* orthorhombic InPd$_{2}$Sb(100) slab (Pmma), 10.5 Å thick film: PET-OMat-S (machine-learned potential) surface energy σ 0.47 J m-2
* tetragonal Ga$_{2}$NbSc(110) slab (P4/mmm), 4.1 Å thick film: PW91 (remark: doubtful: it includes the strain energy of another functional's geometry) surface energy σ 1.11 J m-2
* LaSO (Cmce), (110) surface, 10.9 Å film: PBE surface energy σ 0.82 J m-2
* tetragonal Zr$_{2}$CN(110) slab (P4/mmm), 13.8 Å thick film: r2SCAN+SOC (remark: doubtful: it includes the strain energy of another functional's geometry) surface energy σ 1.57 J m-2
* orthorhombic Cd$_{5}$S$_{2}$Se$_{2}$Te(100) slab (Imm2), 6.4 Å thick film: r2SCAN (remark: doubtful: it includes the strain energy of another functional's geometry) surface energy σ 0.38 J m-2
* rock-salt zinc monoxide(110) slab, 10.6 Å thick film: PBE (remark: doubtful: it includes the strain energy of another functional's geometry) surface energy σ 1.39 J m-2
* trigonal Zn$_{2}$SSe(11$\bar{2}$0) slab (P3m1), 5.8 Å thick film: PBEsol surface energy σ 0.44 J m-2
* Heusler TiAlRu2 (Fm-3m), (110) surface, 4.3 Å film: r2SCAN (remark: doubtful: it includes the strain energy of another functional's geometry) surface energy σ 2.56 J m-2
* TaPbS2 (P63/mmc), (11-20) surface, 8.2 Å film: r2SCAN+rVV10 (remark: doubtful: it includes the strain energy of another functional's geometry) surface energy σ 1.37 J m-2
* tetragonal ZnNaP(100) slab (P4/nmm), 8.0 Å thick film: SevenNet-l3i5+D3(BJ) (machine-learned potential) surface energy σ 0.72 J m-2
* tetragonal Co$_{2}$CaAs$_{2}$(101) slab (I4/mmm), 7.5 Å thick film: PBE surface energy σ 0.95 J m-2
* trigonal In$_{3}$PAs$_{2}$(11$\bar{2}$0) slab (P3m1), 8.5 Å thick film: PBEsol surface energy σ 0.56 J m-2